Calculated properties

We ran DFT-r2SCAN on FeGaO4 [No. 109] ((001) plane strained biaxially by -1.6%) and found that its lattice strain perpendicular to the (001) planes is 1.081 %. We ran DFT-r2SCAN on RbCrVCl6 [No. 163] ((0001) plane strained biaxially by +0.5%) and found that its magnetic moment per atom is 0.7 μB/atom.